Calculated properties

With rev-vdW-DF2, we obtain for MoWSSe3 (space group P3m1) (+1.5% uniaxial strain along [0001]) a lattice constant a of 3.266 angstrom, a length of lattice vector c of 13.07 angstrom, a crystal density of 7.547 g/cm³, an average nearest-neighbor distance of 2.502 angstrom, a shortest Se–neighbor distance in the first coordination shell of 2.540 angstrom and a maximum first-shell bond length around selenium of 2.542 angstrom.